Calculated properties

Formula & Symmetry & System & Functional & Remark & Mean Fermi velocity ⟨v$_{F}$⟩ [10⁵ m/s] \\
\hline
IrLa & R-3m & - & MS-PBEl & doubtful & 2.487 \\
GaMgPt$_{2}$ & P4/mmm & with the lattice vectors of Pt$_{2}$AgGa & AM05 & doubtful & 8.589 \\
AgCaSr$_{2}$ & P4mm & - & HISS & doubtful & 3.031 \\
Ca$_{3}$Mg & Pm-3m & - & r2SCAN+SOC & doubtful & 3.720 \\
AlNb$_{2}$Zr & P4/mmm & - & WC & doubtful & 3.384 \\
Ag$_{2}$CuZn & P4mm & with the lattice vectors of Ir$_{2}$CuZn & DFT-HSE06 & doubtful & 12.41 \\
Al2BiSe & R-3m & - & PBEsol+SOC & doubtful & 8.679 \\
vulcanite CuTe & - & - & OFR2 & - & 7.139 \\